Computed values

compound, case, theory, remark, result
inward H diffusion at Pt(111), "the most weakly bound atom of an adsorbed layer of 10.6 H atoms/nm² (5 per cell), with the others left on the surface, from its most stable site on the surface to that up to 2.15 Å deep", r²SCAN+rVV10 on rescaled rev-vdW-DF2 geometries, not checked against measurements, overall barrier (without zero-point energy) 0.93 eV
polar o-HfO2 with 6.25% of the cations replaced by Sc and 1.56% of the O sites left vacant as compensation, "(111) film at -2% biaxial strain, one quasi-random Hf30Sc2O63 cell, uniform polarization reversal with oxygen crossing the cation planes, through Pbcm", r²SCAN+rVV10, -, volume per cation site (at the transition state) 31.89 Å³; calculated band gap (at the transition state) 3.46 eV